Simulation summary

hybrid DFT (HSE06) run on cubic ordered ZnSe0.25S0.75 [No. 215], substitutional As impurity at the Zn site (AsZn), ordered phase of the alloy finished: emission FWHM at 300 K for hole capture in charge state 0 = 0.48 eV
r2SCAN on r2SCAN+rVV10 geometries run on bare, unpassivated (10-10) GaN, Cl atom (bonded to Si, and to Ga of the surface) of intact adsorbed SiMe3Cl, surface coverage 1.01 nm⁻² (remark: at best metastable, as a reacted form is lower) finished: ground-state Bader charge of Cl = -0.73 e, QTAIM charge of Cl in the presence of the core hole, including the hole's charge = -0.03 e, core-hole-induced increase in the adsorbate's Bader electron count (overestimates CT) = 0.16
r2SCAN ΔSCF run on amorphous 1:1:4 indium-gallium-zinc oxide, In atom (neighbours O at 2.08, 2.09, 2.12, 2.14 and 2.22 Å; nearest metal Zn at 2.96 Å), no defects, quench #5 (remark: not checked against measurements; a learned potential made the glass) finished: In 3d binding energy relative to the average for indium in the defect-free film = -0.05 eV
r2SCAN+rVV10 run on Al_6 on clean rutile TiO2(110), minimum-energy configuration found, non-reacted with the surface (remark: this method missed its lab check; a much lower form counts as reacted only by a slightly stretched bond; rests on an intact structure that is metastable against reacting with the surface; depends on the slab's thickness) finished: formation energy per atom relative to the bulk metal = -0.14 eV, average binding energy per atom of the supported cluster, free-atom reference (positive = bound) = 3.87 eV